Relaxed structures from a DFT study of a Si vacancy near the interface of nitrided SiO2 on Si0.75Ge0.25(110) strained to Si

They can include metastable forms and reference structures, such as a clean host or a free molecule. Learned potentials proposed many of the starting structures, and made any amorphous part.

A periodic cell (Ge48H8N16O136Si261), relaxed in HSE06:
469
Lattice="10.8886 11.5491 0 -10.8886 11.5491 0 -0.7137 -0.4219 31.6983" pbc="T T T"
Si 1.363 7.756 0.533
Si 1.347 19.309 0.531
Si 2.523 5.62 0.694
Si 2.517 17.178 0.695
Si -2.914 5.487 0.947
Si -4.182 7.466 0.928
Si 6.689 7.464 0.949
Si -8.072 9.52 0.895
Si 2.826 9.521 0.903
Si -4.334 11.301 0.946
Si -3.135 13.289 0.874
Si 7.748 13.296 0.879
Si -2.931 17.033 0.947
Si -9.643 11.327 1.017
Si 1.262 11.331 1.014
Si 6.544 11.313 0.955
Si 1.076 3.83 1.108
Si -2.91 9.423 1.057
Si 7.957 9.426 1.058
Si -8.535 13.409 1.085
Si 2.353 13.423 1.09
Si -4.38 15.215 1.15
Si 1.069 15.387 1.115
Si 6.516 15.229 1.168
Ge -0.072 7.575 2.643
Ge -0.097 19.131 2.628
Si -1.583 1.75 2.727
Si -1.565 13.294 2.712
Si -1.557 5.668 2.848
Si 3.78 5.687 2.758
Si -1.573 17.218 2.845
Si 3.778 17.249 2.758
Ge -5.571 7.508 2.884
Ge 5.303 7.502 2.91
Si -6.928 9.465 2.909
Si -1.517 9.48 2.924
Si 3.962 9.471 2.923
Si -5.647 11.382 2.898
Si -0.155 11.391 2.905
Si 5.223 11.406 2.905
Si 10.707 11.388 2.906
Si -7.102 13.24 2.949
Si -1.549 21.03 2.93
Si -0.296 3.72 2.953
Si 3.789 13.275 2.954
Ge -5.799 15.249 2.998
Si -0.298 15.277 2.964
Ge 5.106 15.274 3.028
Si 2.499 5.624 4.737
Si -2.923 13.309 4.671
Si 7.95 13.329 4.697
Si 2.491 17.199 4.736
Si 1.118 19.087 4.742
Si 1.146 3.712 4.798
Si -2.881 5.656 4.806
Si 1.158 7.526 4.76
Ge -8.379 9.46 4.812
Ge 2.527 9.468 4.836
Si -4.267 11.403 4.806
Si 6.585 11.433 4.816
Si -4.243 15.25 4.796
Si 1.133 15.285 4.821
Si -2.91 17.198 4.795
Si -4.267 7.52 4.874
Si 6.588 7.511 4.912
Ge -2.863 9.445 4.889
Ge 7.949 9.463 4.873
Si -9.833 11.353 4.883
Si 1.098 11.382 4.875
Ge -8.438 13.274 4.896
Ge 2.466 13.314 4.907
Si 6.638 15.279 4.857
Ge -1.602 1.755 6.705
Si 3.902 5.58 6.666
Si -1.535 5.668 6.737
Ge -1.61 13.306 6.69
Si -5.578 15.258 6.697
Si -1.6 17.224 6.739
Si 3.889 17.182 6.667
Si -0.233 19.118 6.708
Ge -0.168 3.729 6.767
Si -0.09 7.506 6.784
Si 5.206 7.525 6.819
Si -5.645 7.552 6.767
Si -6.986 9.473 6.766
Si 3.906 9.477 6.803
Si 10.596 11.319 6.794
Si -5.598 11.368 6.755
Si -0.22 11.365 6.79
Si 5.282 11.385 6.789
Ge -6.973 13.318 6.825
Ge -0.208 15.29 6.786
Si 5.292 15.293 6.774
Si -1.492 9.419 6.861
Ge 3.915 13.342 6.852
Si -1.661 20.966 6.877
Si -4.325 15.241 8.648
Ge 2.518 17.192 8.643
Si 1.126 19.13 8.644
Si 1.196 3.661 8.722
Ge -2.912 5.656 8.686
Si -4.307 7.592 8.709
Si -8.353 9.446 8.681
Si -2.898 9.472 8.738
Si 2.563 9.454 8.736
Ge -9.767 11.36 8.704
Si -4.258 11.387 8.688
Ge 1.158 11.401 8.736
Si 6.61 11.4 8.735
Si -8.396 13.287 8.743
Si -2.963 13.329 8.675
Si 7.957 13.332 8.7
Si 1.151 15.242 8.741
Si 6.609 15.252 8.701
Ge -2.992 17.208 8.693
Ge 2.812 5.418 8.817
Si 1.331 7.461 8.76
Si 7.834 9.4 8.817
Si 2.522 13.354 8.788
Si 6.354 7.479 8.886
Ge -5.952 15.47 10.387
Si -1.548 1.816 10.619
Si -0.125 3.705 10.64
Si -5.649 7.602 10.636
Si -0.106 7.628 10.636
Si -7.046 9.478 10.632
Ge -5.655 11.423 10.644
Si -7.065 13.361 10.648
Si -1.608 13.363 10.601
Si -0.205 15.248 10.646
Ge 5.233 15.29 10.648
Si 3.885 17.251 10.597
Si -0.187 19.184 10.616
Si -0.238 -0.129 10.667
Ge -1.48 5.674 10.658
Si -1.531 9.503 10.653
Si 3.827 9.477 10.714
Ge 5.232 11.42 10.705
Si -0.234 11.451 10.679
Si 3.834 13.359 10.72
Ge -1.552 17.224 10.658
Si -1.6 21.051 10.667
Si 4.908 7.407 10.901
Ge 2.844 5.967 12.32
Si -3.062 13.449 12.448
Si -4.483 15.371 12.424
Si 1.359 3.879 12.455
Si 7.97 13.383 12.527
Ge 2.482 17.263 12.523
Ge -2.928 5.694 12.626
Si -4.327 7.626 12.573
Si 6.49 7.628 12.627
Si 1.181 7.694 12.597
Ge -2.912 9.539 12.622
Ge 7.934 9.533 12.641
Si -8.361 9.553 12.576
Si 2.499 9.619 12.632
Si -9.713 11.47 12.552
Si -4.308 11.487 12.627
Si 1.14 11.506 12.589
Si -8.345 13.392 12.611
Si 1.134 15.285 12.571
Si 6.611 15.272 12.586
Ge -3.008 17.245 12.621
Si 1.114 19.222 12.576
Si 6.598 11.5 12.674
Si 2.518 13.388 12.664
Ge -1.516 1.898 14.442
Si -0.102 3.859 14.363
Ge -1.692 13.44 14.439
Si -5.677 15.277 14.434
Si -0.259 15.339 14.449
Si -1.512 5.711 14.548
Ge 3.954 5.741 14.49
Si -0.19 7.639 14.527
Si -5.623 7.681 14.515
Si -6.986 9.592 14.498
Si 3.902 9.618 14.539
Ge -11.055 11.438 14.52
Ge -0.234 11.484 14.525
Si 5.241 15.256 14.477
Ge 3.933 17.24 14.479
Si -1.58 17.254 14.549
Si -0.236 19.18 14.516
Si 5.28 7.715 14.608
Si -1.566 9.531 14.605
Si -5.599 11.469 14.616
Si -7.02 13.355 14.583
Si 3.866 13.359 14.619
Si -1.582 21.08 14.613
Si 5.299 11.486 14.652
Si 1.135 3.776 16.317
Si 1.096 15.314 16.332
Si 2.5 5.658 16.351
Si -4.213 7.7 16.399
Ge 1.281 7.678 16.405
Si -8.307 9.631 16.429
Si -4.372 15.292 16.36
Si 6.551 15.284 16.388
Si 2.492 17.18 16.354
Ge 1.268 19.203 16.384
Ge -2.958 5.683 16.478
Si 6.696 7.731 16.462
Si 2.561 9.673 16.45
Si -9.776 11.457 16.535
Si 1.07 11.488 16.536
Si -8.454 13.402 16.479
Ge -2.984 13.387 16.502
Si 2.418 13.411 16.502
Ge 7.985 13.408 16.474
Ge -2.986 17.236 16.497
Si -2.81 9.557 16.612
Si 8.097 9.583 16.635
Si -4.308 11.386 16.643
Si 6.618 11.422 16.657
Si 3.93 5.694 18.161
Si -5.668 7.596 18.185
Si 5.214 7.627 18.212
Si 3.922 17.221 18.159
Si -0.141 3.823 18.261
Si -1.433 5.749 18.294
Si -5.691 15.306 18.274
Si 5.216 15.297 18.287
Si -0.162 15.363 18.279
Si -1.446 17.292 18.301
Si -1.522 1.922 18.406
Si -0.004 7.562 18.367
Si -7.089 9.415 18.428
Si 3.791 9.445 18.439
Si -7.144 13.365 18.424
Si 3.74 13.371 18.437
Si -1.561 13.469 18.411
Si -0.007 19.099 18.36
Si -0.235 -0.024 18.514
Si -5.817 11.476 18.531
Si -0.263 11.532 18.521
Si 5.089 11.5 18.54
Si -1.412 9.432 18.585
Si -1.392 20.985 18.591
O 0.957 4.021 19.491
O -4.567 15.585 19.483
O 0.94 15.554 19.505
O 6.325 15.583 19.505
H -2.393 1.992 19.61
O 3.2 5.897 19.622
O -8.143 8.934 19.617
O 2.749 8.962 19.639
H -2.425 13.538 19.62
O 3.201 17.424 19.624
O -4.943 7.489 19.654
O 5.911 7.54 19.693
O -10.163 11.821 19.812
O 0.71 11.831 19.813
O -1.807 5.962 19.907
O -1.816 17.515 19.914
N 0.66 7.143 19.969
O -2.269 9.084 19.953
N 0.655 18.682 19.964
O -2.254 20.637 19.957
O -5.263 11.981 20.053
O 5.629 12.002 20.067
N -7.726 12.99 20.084
N 3.157 12.991 20.096
Si 1.868 8.117 20.732
Si 1.864 19.658 20.723
Si -9.221 12.635 20.831
Si 1.659 12.633 20.837
Si -0.594 6.382 20.939
Si -0.598 17.93 20.942
Si -6.269 12.867 21.02
Si 4.613 12.875 21.035
Si 1.059 3.959 21.114
Si 1.05 15.503 21.127
Si -4.891 15.617 21.079
Si 5.993 15.619 21.098
Si 3.454 5.728 21.214
Si -4.971 7.169 21.231
Si 3.448 17.271 21.219
Si 5.918 7.174 21.258
O -5.936 14.423 21.294
O 4.94 14.432 21.314
O 0.91 2.387 21.465
N -5.698 5.583 21.508
Si -2.348 8.5 21.471
O 0.905 13.931 21.483
N -5.692 17.129 21.502
Si -2.342 20.051 21.473
O 2.52 4.471 21.63
O 1.122 9.274 21.596
O 2.511 16.018 21.64
O 1.128 20.829 21.577
O -3.463 7.357 21.702
O -3.454 18.904 21.7
N -0.208 4.926 21.799
N -0.217 16.474 21.805
O -3.567 3.589 21.903
N 2.844 7.209 21.883
O -1.055 7.615 21.895
O -3.563 15.136 21.886
N 2.835 18.753 21.879
O -1.048 19.167 21.898
O -5.739 8.332 22.064
O 5.167 8.319 22.127
O -8.885 11.705 22.096
O 2.001 11.697 22.096
O -2.595 9.8 22.371
O 8.289 9.8 22.372
O -6.208 12.238 22.501
O 4.679 12.243 22.515
O -2.644 12.492 22.523
O 8.245 12.492 22.53
Si -9.163 10.256 22.71
Si 1.724 10.254 22.722
Si -3.084 2.46 22.988
Si -7.069 8.162 22.966
Si 3.814 8.157 22.992
Si -3.089 14.009 22.979
O -7.79 9.579 23.236
O 3.097 9.578 23.25
Si -2.835 11.063 23.323
Si 8.052 11.062 23.327
Si -0.871 4.537 23.359
Si -0.884 16.089 23.363
O -1.711 3.139 23.544
O -1.722 14.689 23.546
O -1.909 17.241 23.848
O -1.891 5.69 23.851
O -10.199 10.432 23.901
O 0.691 10.437 23.913
O -4.34 11.079 23.928
O 6.549 11.082 23.936
Si -5.372 12.333 23.884
Si 5.52 12.337 23.895
O -4.411 13.685 23.923
O 6.485 13.686 23.936
O 0.476 4.486 24.269
O 0.46 16.038 24.275
O -6.64 7.602 24.427
O 4.217 7.59 24.459
O -1.814 10.89 24.552
O 9.076 10.885 24.553
O -4.14 6.837 24.734
O -4.15 18.407 24.736
Si -0.332 10.622 25.115
O -6.462 12.222 25.088
O 4.431 12.234 25.1
Si -0.327 22.171 25.109
Si -2.729 6.155 25.161
Si -2.739 17.719 25.158
Si -5.564 6.998 25.482
Si 5.318 7.001 25.496
O 0.78 6.808 25.629
O 0.781 18.355 25.637
Si 0.92 5.176 25.653
Si 0.912 16.722 25.659
O 4.798 5.55 25.916
O -6.115 5.557 25.9
O -1.852 7.28 25.914
O -1.851 18.843 25.898
O 0.063 0.39 25.968
H -3.007 5.007 26.032
O -0.224 9.292 26.038
O 0.059 11.938 25.975
H -3.017 16.577 26.037
O -0.212 20.844 26.035
O 2.388 4.632 26.064
O 2.377 16.169 26.067
Si -0.376 7.716 26.37
Si -0.377 19.269 26.367
O -5.863 10.147 26.532
O 5.018 10.156 26.541
Si -6.733 11.483 26.506
Si 4.156 11.497 26.518
O -0.235 4.724 26.695
O -0.243 16.275 26.704
Si 3.823 4.702 26.847
Si 3.814 16.257 26.845
O -5.345 7.752 26.909
O 5.535 7.759 26.922
O -8.248 11.027 26.919
O 2.64 11.047 26.93
O -6.228 14.877 27.067
O 4.664 14.891 27.075
Si -0.413 0.776 27.461
Si -0.419 12.325 27.467
O -1.899 11.672 27.616
O 8.994 11.677 27.615
O -0.433 2.354 27.722
Si -5.25 9.177 27.654
Si 5.636 9.187 27.66
O -6.185 12.398 27.702
O 4.708 12.411 27.714
O -0.443 13.903 27.727
O -3.722 9.643 27.896
O 7.165 9.652 27.891
O -0.266 7.469 27.966
O -0.283 19.024 27.964
Si -0.178 3.904 28.068
Si -0.184 15.452 28.075
O 3.564 5.335 28.319
Si -6.045 13.864 28.318
Si 4.848 13.88 28.327
O 3.551 16.895 28.314
Si -8.962 10.711 28.355
Si 1.925 10.719 28.363
O -10.242 11.673 28.504
O 0.64 11.676 28.512
O -9.381 9.173 28.623
O 1.515 9.178 28.624
Si -2.669 10.641 28.591
Si 8.216 10.65 28.589
O 1.272 4.148 28.71
O 1.27 15.689 28.714
O -1.271 4.511 29.092
O -6.071 9.202 29.079
O 4.821 9.217 29.089
O -1.271 16.065 29.102
Si 0.706 7.876 29.185
O -4.693 13.82 29.203
O 6.199 13.839 29.215
Si 0.69 19.427 29.184
O -1.531 9.724 29.271
O -7.255 14.26 29.295
O 3.643 14.277 29.307
O -1.541 21.278 29.274
Si 2.317 5.204 29.353
Si 2.308 16.755 29.352
O 1.751 6.696 29.481
O 1.729 18.242 29.481
O -7.901 11.032 29.552
O 2.982 11.04 29.563
O -3.443 11.534 29.689
O 7.437 11.542 29.684
O -2.291 2.377 30.018
O -2.299 13.932 30.015
Si -3.635 13.061 30.196
Si 7.255 13.067 30.2
Si -6.877 9.983 30.269
Si 4.012 9.996 30.277
Si -1.743 3.82 30.472
Si -1.755 15.374 30.477
N -0.083 8.022 30.727
H -8.179 12.512 30.735
H 2.707 12.527 30.739
N -0.1 19.572 30.725
Si -1.195 9.332 30.795
Si -1.213 20.882 30.797
N 2.647 4.634 30.939
Si -7.459 14.638 30.851
Si 3.43 14.653 30.863
N 2.642 16.195 30.941
O -2.783 4.787 31.241
O -5.893 10.839 31.216
O 4.989 10.861 31.222
O -2.801 16.341 31.238
O -7.765 9.052 31.265
O 3.135 9.057 31.275
O -0.492 3.482 31.409
H -5.785 7.091 31.433
N -8.267 13.266 31.41
N 2.622 13.279 31.415
O -0.512 15.035 31.424
H 5.066 7.086 31.468
O -2.576 8.917 31.492
O -0.547 10.648 31.495
O -6.007 14.873 31.496
O 4.87 14.895 31.528
O -2.596 20.469 31.493
O -0.565 22.195 31.5

A periodic cell (Ge48H8N16O136Si261, charge -1, net moment 1 μB), relaxed in HSE06:
469
Lattice="10.8886 11.5491 0 -10.8886 11.5491 0 -0.7137 -0.4219 31.6983" pbc="T T T"
Si 1.345 7.795 0.533
Si 1.345 19.339 0.54
Si 2.515 5.662 0.694
Si 2.513 17.206 0.702
Si -2.932 5.524 0.937
Si -4.199 7.505 0.926
Si 6.688 7.513 0.921
Si -8.08 9.557 0.907
Si 2.805 9.564 0.902
Si 6.539 11.348 0.945
Si -3.154 13.334 0.893
Si 7.747 13.331 0.884
Si -2.937 17.077 0.944
Si -2.93 9.467 1.047
Si 7.964 9.469 1.048
Si -4.354 11.346 0.952
Si -9.645 11.369 1.018
Si 1.232 11.369 1.022
Si 1.062 3.877 1.117
Si -8.551 13.457 1.095
Si 2.332 13.454 1.093
Si 1.058 15.423 1.119
Si -4.388 15.265 1.18
Si 6.506 15.259 1.163
Ge -0.104 7.632 2.621
Ge -0.102 19.173 2.637
Si -1.58 1.802 2.729
Si 3.768 5.748 2.75
Si -1.601 13.354 2.747
Si -1.575 5.713 2.837
Si -1.586 17.263 2.849
Si 3.772 17.287 2.761
Ge -5.585 7.551 2.885
Ge 5.295 7.564 2.872
Si -6.938 9.513 2.92
Si -1.55 9.536 2.918
Si 3.943 9.53 2.916
Si -5.678 11.447 2.9
Si -0.193 11.449 2.911
Si 10.714 11.442 2.908
Si 5.219 11.453 2.893
Si -1.54 21.085 2.917
Si -0.298 3.775 2.969
Si -7.111 13.316 2.956
Si 3.775 13.313 2.95
Ge -5.801 15.321 3.042
Si -0.311 15.325 2.967
Ge 5.095 15.31 3.022
Si 2.489 5.709 4.726
Si 1.12 7.594 4.722
Si -2.972 13.392 4.714
Si 7.96 13.385 4.701
Si 2.485 17.241 4.739
Si 1.118 19.13 4.75
Si 1.144 3.79 4.818
Si -2.9 5.701 4.796
Ge -8.383 9.512 4.825
Ge 2.489 9.534 4.821
Si -4.317 11.483 4.812
Si 6.591 11.49 4.801
Si 1.121 15.327 4.822
Si 6.627 15.323 4.848
Si -2.923 17.256 4.803
Si -4.284 7.57 4.873
Si 6.594 7.584 4.86
Ge -2.929 9.53 4.865
Ge 7.966 9.528 4.858
Si -9.802 11.432 4.874
Si 1.05 11.45 4.886
Ge -8.425 13.359 4.915
Ge 2.451 13.358 4.903
Si -4.292 15.335 4.891
Ge -1.572 1.835 6.704
Si -1.55 5.718 6.718
Si 3.823 5.709 6.69
Si -0.199 7.624 6.693
Si 5.217 7.598 6.745
Si 3.884 17.223 6.669
Si -1.605 17.263 6.745
Si -0.231 19.161 6.714
Ge -0.129 3.812 6.822
Si -5.656 7.599 6.772
Si -6.991 9.526 6.782
Si -1.575 9.515 6.824
Si 3.893 9.534 6.767
Si -5.617 11.434 6.785
Si 5.277 11.431 6.762
Si 10.653 11.415 6.786
Si -0.287 11.452 6.804
Ge -1.695 13.399 6.758
Ge 3.909 13.385 6.841
Ge -0.22 15.334 6.787
Si 5.286 15.333 6.768
Si -5.658 15.38 6.806
Si -1.585 21.064 6.827
Ge -6.983 13.393 6.869
Si 1.195 7.58 8.6
Ge 2.515 17.23 8.645
Ge -2.916 5.692 8.676
Si -4.315 7.627 8.713
Si 6.506 7.638 8.718
Si -8.355 9.506 8.698
Si -2.917 9.521 8.749
Si 2.519 9.508 8.676
Si 7.936 9.509 8.738
Si -4.283 11.444 8.73
Si 6.622 11.445 8.696
Ge -9.733 11.459 8.726
Ge 1.141 11.455 8.713
Si 7.958 13.368 8.68
Si 1.145 15.28 8.739
Si 6.61 15.285 8.69
Ge -2.997 17.252 8.699
Si 1.132 19.177 8.651
Si 1.28 3.854 8.768
Si -8.377 13.42 8.805
Si 2.513 13.396 8.775
Si -3.081 13.456 8.766
Si -4.507 15.409 8.844
Ge 2.789 5.793 8.878
Si -1.555 1.809 10.601
Si -0.132 3.688 10.628
Ge -1.478 5.664 10.646
Si 5.06 7.44 10.555
Si -5.652 7.604 10.642
Si -0.1 7.615 10.573
Si 3.867 9.446 10.601
Si -1.615 13.36 10.62
Si -0.206 15.242 10.649
Ge 5.235 15.29 10.637
Si 3.887 17.25 10.598
Si -0.185 19.18 10.619
Si -0.229 -0.128 10.673
Si -7.047 9.482 10.653
Si -1.526 9.49 10.656
Ge -5.67 11.438 10.694
Si -0.237 11.442 10.663
Ge 5.227 11.412 10.654
Si -7.075 13.38 10.748
Si 3.842 13.356 10.697
Ge -1.55 17.218 10.662
Si -1.584 21.058 10.652
Ge -5.995 15.527 10.879
Ge 2.849 5.43 12.296
Si 1.335 7.473 12.439
Si 6.461 7.567 12.481
Si 2.56 9.478 12.543
Si 7.96 13.338 12.513
Si -2.979 13.355 12.529
Ge 2.483 17.203 12.523
Si 1.209 3.659 12.552
Ge -2.924 5.657 12.614
Si -4.32 7.59 12.575
Si -8.363 9.482 12.596
Ge -2.898 9.496 12.624
Ge 7.921 9.469 12.613
Si -9.737 11.37 12.583
Si 1.179 11.389 12.55
Si 6.592 11.448 12.633
Si 2.527 13.309 12.642
Si 1.143 15.216 12.568
Si 6.613 15.237 12.576
Si -4.346 15.254 12.611
Ge -2.988 17.218 12.637
Si 1.114 19.159 12.583
Si -4.292 11.438 12.662
Si -8.385 13.261 12.679
Si -0.19 3.733 14.437
Si -0.088 7.514 14.418
Ge -1.579 1.793 14.473
Ge 3.97 5.609 14.472
Si -1.506 5.65 14.536
Si -5.617 7.627 14.517
Si 5.272 7.617 14.492
Si -6.98 9.535 14.514
Si 3.914 9.532 14.486
Ge -11.082 11.359 14.541
Ge -0.163 11.38 14.517
Ge -1.609 13.335 14.484
Si -5.625 15.177 14.546
Si 5.244 15.2 14.467
Si -0.24 15.281 14.454
Ge 3.938 17.188 14.479
Si -0.227 19.127 14.528
Si -1.492 9.421 14.562
Si -5.584 11.404 14.645
Si 5.298 11.414 14.619
Si -7.012 13.281 14.623
Si 3.875 13.296 14.599
Si -1.561 17.204 14.556
Si -1.605 21.008 14.604
Si 1.13 3.7 16.337
Si 2.517 5.568 16.341
Si 1.113 15.258 16.335
Si -4.203 7.643 16.399
Ge 1.302 7.593 16.368
Si 6.664 7.645 16.392
Si -8.3 9.578 16.445
Si 2.6 9.58 16.421
Si -4.319 15.201 16.436
Si 6.554 15.228 16.379
Si 2.503 17.129 16.358
Ge 1.277 19.152 16.393
Ge -2.95 5.63 16.468
Si -9.783 11.392 16.546
Si 1.122 11.401 16.531
Si -8.454 13.331 16.506
Ge -2.933 13.299 16.53
Ge 7.944 13.32 16.499
Si 2.435 13.35 16.489
Ge -2.975 17.176 16.499
Si -2.759 9.471 16.58
Si 8.071 9.496 16.622
Si 6.591 11.335 16.646
Si -4.267 11.306 16.654
Si 3.934 5.617 18.16
Si 5.219 7.548 18.185
Si -5.658 7.553 18.187
Si 3.931 17.178 18.163
Si -0.146 3.761 18.272
Si -1.43 5.692 18.288
Si 0.011 7.496 18.341
Si -5.666 15.241 18.308
Si -0.149 15.315 18.281
Si 5.224 15.256 18.28
Si -1.439 17.244 18.304
Si -1.534 1.859 18.413
Si -7.079 9.369 18.441
Si 3.806 9.371 18.429
Si -7.128 13.305 18.436
Si 3.756 13.321 18.425
Si -1.516 13.398 18.432
Si -0.002 19.051 18.365
Si -5.788 11.419 18.546
Si 5.081 11.432 18.532
Si -11.128 11.467 18.519
Si -0.22 11.463 18.51
Si -1.384 9.37 18.567
Si -1.406 20.926 18.583
O 0.949 3.97 19.502
O -4.554 15.537 19.523
O 0.952 15.529 19.506
O 6.338 15.546 19.495
H -2.39 1.922 19.63
O 3.206 5.834 19.623
O -8.132 8.896 19.636
O 2.748 8.905 19.623
O 3.211 17.39 19.63
O -4.932 7.449 19.657
O 5.957 7.441 19.652
H -2.368 13.451 19.651
O -10.164 11.774 19.818
O 0.744 11.762 19.81
O -1.805 5.921 19.902
O -2.249 9.038 19.938
O -1.809 17.467 19.92
N 0.665 7.094 19.958
N 0.661 18.643 19.974
O -2.259 20.589 19.959
O -5.249 11.937 20.072
O 5.631 11.94 20.058
N -7.716 12.937 20.096
N 3.172 12.959 20.088
Si 1.866 8.074 20.723
Si 1.869 19.617 20.734
Si -9.218 12.589 20.833
Si 1.677 12.592 20.825
Si -0.591 6.341 20.929
Si -0.593 17.888 20.946
Si -6.261 12.822 21.035
Si 4.628 12.83 21.023
Si 1.057 3.914 21.123
Si 1.059 15.463 21.126
Si -4.892 15.578 21.112
Si 6.008 15.581 21.088
Si 3.451 5.684 21.217
Si -4.96 7.129 21.232
Si 5.923 7.128 21.229
Si 3.458 17.231 21.223
O -5.933 14.379 21.323
O 4.966 14.385 21.304
O 0.915 2.34 21.473
N -5.686 5.542 21.509
Si -2.336 8.465 21.458
O 0.912 13.887 21.466
N -5.697 17.092 21.515
Si -2.344 20.01 21.475
O 2.516 4.429 21.641
O 1.127 9.238 21.587
O 2.522 15.975 21.643
O 1.129 20.782 21.595
O -3.453 7.325 21.701
O -3.462 18.87 21.709
N -0.21 4.888 21.801
N -0.207 16.433 21.812
O -3.549 3.561 21.895
N 2.837 7.167 21.88
O -1.046 7.577 21.887
O -3.561 15.113 21.923
N 2.843 18.711 21.89
O -1.052 19.123 21.903
O -5.729 8.288 22.069
O 5.152 8.294 22.057
O -8.882 11.663 22.101
O 2.021 11.664 22.089
O -2.59 9.771 22.354
O 8.294 9.765 22.374
O -6.199 12.196 22.517
O 4.693 12.206 22.506
O -2.639 12.462 22.527
O 8.254 12.463 22.523
Si -9.157 10.217 22.718
Si 1.733 10.222 22.709
Si -3.072 2.432 22.982
Si -7.06 8.126 22.97
Si 3.824 8.127 22.962
Si -3.075 13.977 22.997
O -7.779 9.545 23.235
O 3.104 9.544 23.234
Si -2.83 11.027 23.316
Si 8.059 11.032 23.321
Si -0.872 4.515 23.362
Si -0.871 16.057 23.372
O -1.704 3.111 23.55
O -1.703 14.653 23.56
O -1.901 5.662 23.851
O -10.182 10.405 23.918
O 0.705 10.424 23.904
O -4.331 11.044 23.935
O 6.558 11.056 23.936
Si -5.359 12.301 23.896
Si 5.529 12.313 23.888
O -4.393 13.649 23.944
O 6.495 13.661 23.928
O -1.898 17.205 23.861
O 0.474 4.482 24.274
O 0.476 16.024 24.283
O -6.634 7.586 24.44
O 4.254 7.581 24.428
O -1.804 10.853 24.541
O 9.086 10.864 24.546
O -4.133 6.839 24.746
O -4.132 18.386 24.744
Si -0.319 10.617 25.106
O -6.45 12.219 25.099
O 4.437 12.227 25.091
Si -0.32 22.162 25.113
Si -2.719 6.155 25.163
Si -2.723 17.698 25.168
Si -5.553 7.001 25.499
Si 5.333 7 25.492
O 0.796 6.811 25.632
O 0.791 18.36 25.634
Si 0.923 5.177 25.653
Si 0.921 16.727 25.66
O -6.095 5.56 25.927
O 4.794 5.557 25.92
O -1.833 7.294 25.884
O -1.839 18.833 25.898
O 0.057 0.391 25.963
O -0.197 9.298 26.04
O 0.048 11.946 25.958
O 2.389 4.627 26.064
H -2.992 5.024 26.057
O 2.387 16.18 26.072
H -3.003 16.566 26.059
O -0.212 20.844 26.051
Si -0.363 7.722 26.365
Si -0.369 19.267 26.373
O -5.88 10.153 26.549
O 5.012 10.157 26.539
Si -6.735 11.497 26.523
Si 4.154 11.5 26.512
O -0.238 4.739 26.695
O -0.24 16.289 26.702
Si 3.819 4.711 26.852
O -5.336 7.766 26.923
O 5.545 7.767 26.914
O -8.255 11.056 26.926
O 2.634 11.056 26.916
Si 3.819 16.262 26.858
O -6.227 14.891 27.08
O 4.661 14.892 27.081
Si -0.423 0.789 27.454
Si -0.426 12.34 27.452
O -1.91 11.697 27.607
O 8.982 11.692 27.605
O -0.442 2.368 27.711
Si -5.255 9.192 27.671
Si 5.632 9.193 27.662
O -6.182 12.415 27.716
O 4.705 12.415 27.709
O -0.442 13.918 27.714
O -3.731 9.672 27.906
O 7.158 9.667 27.901
O -0.278 7.482 27.962
O -0.275 19.023 27.969
Si -0.185 3.917 28.067
Si -0.189 15.467 28.073
O 3.551 5.356 28.316
Si -6.045 13.882 28.335
Si 4.84 13.88 28.333
O 3.551 16.901 28.325
Si -8.972 10.731 28.359
Si 1.918 10.732 28.351
O -10.255 11.69 28.502
O 0.634 11.689 28.494
O -9.386 9.191 28.619
O 1.506 9.192 28.613
Si -2.675 10.672 28.594
Si 8.215 10.667 28.59
O 1.267 4.157 28.708
O 1.26 15.711 28.719
O -1.275 4.531 29.088
O -6.077 9.223 29.095
O 4.809 9.226 29.086
O -1.286 16.079 29.09
Si 0.69 7.898 29.183
O -4.694 13.846 29.221
O 6.191 13.842 29.217
Si 0.691 19.443 29.19
O -1.533 9.755 29.264
O -7.25 14.286 29.311
O 3.631 14.28 29.307
O -1.531 21.299 29.263
Si 2.303 5.223 29.351
Si 2.303 16.771 29.361
O 1.732 6.714 29.473
O 2.977 11.059 29.547
O 1.737 18.264 29.484
O -7.913 11.054 29.555
O -3.44 11.564 29.698
O 7.45 11.562 29.692
O -2.298 2.407 30.013
O -2.297 13.954 30.03
Si -3.635 13.088 30.217
Si 7.256 13.086 30.208
Si -6.885 10.014 30.279
Si 4.004 10.018 30.272
Si -1.759 3.852 30.472
Si -1.761 15.404 30.478
N -0.097 8.054 30.72
H -8.202 12.547 30.741
H 2.678 12.544 30.738
N -0.098 19.598 30.727
Si -1.21 9.364 30.792
Si -1.205 20.914 30.792
N 2.634 4.665 30.936
Si -7.47 14.671 30.865
Si 3.418 14.664 30.862
N 2.635 16.21 30.946
O -2.809 4.822 31.223
O -5.906 10.887 31.215
O 4.988 10.885 31.207
O -2.809 16.372 31.233
O -7.769 9.086 31.277
O 3.115 9.095 31.271
O -0.516 3.525 31.421
H -5.805 7.128 31.432
H 5.099 7.14 31.415
N -8.286 13.301 31.414
N 2.599 13.297 31.413
O -0.51 15.085 31.419
O -2.6 8.956 31.477
O -0.57 10.681 31.495
O -6.034 14.912 31.538
O 4.862 14.9 31.52
O -2.596 20.511 31.478
O -0.557 22.229 31.49
